DFT results

Formula  Case  Method  Remark  Result
amorphous SiO2 with 4.1 OH/nm²  reaction O-H* + Hf(OtBu)4 → O-Hf(OtBu)3* + tBuOH (Hf(OtBu)4 = tetrakis(tert-butoxo)hafnium) at a full inhibitor layer of acetic acid (bound by AcOH + OH* → C2H3O2* + H2O; 3.4 per nm²), less one molecule per cell,, supercell area 1.45 nm², p_gas = 10 Pa  transition-state theory on ωB97M-V//r2SCAN+rVV10  not checked against measurements; an unconfirmed saddle; one patch of a glass that a learned potential made; the slab has a lower form; with estimated vibrations  k_B T² d ln k/dT for the reaction from the adsorbed state at 250 °C 0.25 eV; log10 k_fwd (k_fwd in s⁻¹, adsorbed reactant) at 250 °C 10.6; base-10 logarithm of the reverse rate coefficient in s⁻¹ at 250 °C 6.6; log10 of the reactive sticking probability at 250 °C -1.1
amorphous Si3N4 with 4.3×10¹⁴ cm⁻² NH2 and 4.3×10¹⁴ cm⁻² NH  reaction N-H* + HfCpCl3 → N-Hf(C5H5)Cl2* + HCl (HfCpCl3 = trichloro(cyclopentadienyl)hafnium), supercell area 1.16 nm², p_gas = 10 Pa  transition-state theory on r2SCAN+rVV10  this method missed its lab check on sticking probabilities; its edge-sharing tetrahedra may be unusually reactive; one patch of a glass that a learned potential made; the slab has a lower form  k_B T² d ln k/dT for the reaction from the adsorbed state at 250 °C 0.71 eV; log10(ν / s⁻¹) of the reaction out of the adsorbed state at 250 °C 12.1; log10 k_fwd (k_fwd in s⁻¹, adsorbed reactant) at 250 °C 5.2; log10 of the reactive sticking probability at 250 °C -1.7